{"formula": "SiSnTi", "sg": "#11", "xc": "PET-MAD, harmonic, on a structure that the potential relaxed and DFT didn't", "lowest zone-center optical phonon frequency (MLIP, imaginary shown as negative) [cm⁻¹]": 10, "MLIP highest zone-center phonon frequency without the non-analytical correction [cm⁻¹]": 445, "phonon ω_min over cell-doubling q (ML potential, < 0 if imaginary) [cm⁻¹]": -41, "imaginary soft-mode frequency from an ML potential (most negative value, 0 if none) [cm⁻¹]": -41, "maximum phonon frequency (machine-learning potential) [cm⁻¹]": 453}
{"formula": "PdSiS3", "sg": "Pbam", "xc": "rev-vdW-DF2", "net magnetic moment μ [μB per atom]": 0.00}